Simulation summary

monoclinic Na3VSeS3 [Cc] by at 0 K, r²SCAN+rVV10 => largest linear electro-optic coefficient at constant strain 10.68 pm/V, maximum clamped electro-optic figure of merit n³r 141.9 pm/V, clamped (n³r/ε)_max with ε along the field 12.79 pm/V
monoclinic Cd5(BO3)3Cl [Cm] by at 0 K, r²SCAN => largest linear electro-optic coefficient at constant strain 3.59 pm/V, largest clamped electro-optic figure of merit n³r/ε with ε along the field 1.87 pm/V, clamped (n³r)_max 25.0 pm/V
BaCaPBr [R3m] by at 0 K, r²SCAN+rVV10 => largest linear electro-optic coefficient at constant strain 5.46 pm/V, clamped (n³r)_max 67.6 pm/V, largest clamped electro-optic figure of merit n³r/ε with ε along the field 5.42 pm/V
tetragonal NaZrMnH6 [P4/nmm] by at 0 K, the Pockels tensor => largest linear electro-optic coefficient at constant strain 0.00 pm/V, largest clamped electro-optic figure of merit n³r/ε with ε along the field 0.00 pm/V, clamped (n³r)_max 0.0 pm/V
monoclinic RbH2IBr2 [Cm] by at 0 K, r²SCAN => largest linear electro-optic coefficient at constant strain 13.12 pm/V, maximum clamped electro-optic figure of merit n³r 68.6 pm/V, largest clamped electro-optic figure of merit n³r/ε with ε along the field 6.36 pm/V
tetragonal K2BeGeSe4 [I-42m] by at 0 K, r²SCAN+rVV10 => largest linear electro-optic coefficient at constant strain 5.89 pm/V, maximum clamped electro-optic figure of merit n³r 63.8 pm/V, clamped (n³r/ε)_max with ε along the field 8.17 pm/V
tetragonal LaOCl [P4/nmm] by at 0 K, the Pockels tensor => largest linear electro-optic coefficient at constant strain 0.00 pm/V, largest clamped electro-optic figure of merit n³r/ε with ε along the field 0.00 pm/V, clamped (n³r)_max 0.0 pm/V
monoclinic K2TlSbS3 [Cm] by at 0 K, r²SCAN+rVV10 => largest linear electro-optic coefficient at constant strain 7.66 pm/V, clamped (n³r)_max 87.0 pm/V, largest clamped electro-optic figure of merit n³r/ε with ε along the field 8.78 pm/V
tetragonal K2BeGeS4 [I-42m] by at 0 K, r²SCAN+rVV10 => largest linear electro-optic coefficient at constant strain 3.11 pm/V, maximum clamped electro-optic figure of merit n³r 26.3 pm/V, clamped (n³r/ε)_max with ε along the field 3.68 pm/V
trigonal LiBaPO4 [P31c] by at 0 K, r²SCAN => largest linear electro-optic coefficient at constant strain 2.27 pm/V, clamped (n³r)_max 10.3 pm/V, largest clamped electro-optic figure of merit n³r/ε with ε along the field 1.18 pm/V
triclinic Na2CaZrO4 [P1] by at 0 K, r²SCAN => largest linear electro-optic coefficient at constant strain 38.11 pm/V, clamped (n³r)_max 254.7 pm/V, largest clamped electro-optic figure of merit n³r/ε with ε along the field 5.50 pm/V
rock-salt AgCl [Fm-3m] by at 0 K, the Pockels tensor => largest linear electro-optic coefficient at constant strain 0.00 pm/V, clamped (n³r/ε)_max with ε along the field 0.00 pm/V, maximum clamped electro-optic figure of merit n³r 0.00 pm/V
rhombohedral HgIF [R3m] by at 0 K, r²SCAN+rVV10 => largest linear electro-optic coefficient at constant strain 33.95 pm/V, maximum clamped electro-optic figure of merit n³r 307.9 pm/V, clamped (n³r/ε)_max with ε along the field 20.11 pm/V
monoclinic LiTaSi2O7 [P21] by at 0 K, r²SCAN => largest linear electro-optic coefficient at constant strain 2.62 pm/V, clamped (n³r)_max 13.5 pm/V, largest clamped electro-optic figure of merit n³r/ε with ε along the field 1.50 pm/V
monoclinic LaAgNb4O12 [P2/c] by at 0 K, the Pockels tensor => largest linear electro-optic coefficient at constant strain 0.00 pm/V, largest clamped electro-optic figure of merit n³r/ε with ε along the field 0.00 pm/V, clamped (n³r)_max 0.0 pm/V
wurtzite-stannite Li2CdGeS4 by at 0 K, r²SCAN => largest linear electro-optic coefficient at constant strain 1.96 pm/V, clamped (n³r/ε)_max with ε along the field 2.53 pm/V, maximum clamped electro-optic figure of merit n³r 19.5 pm/V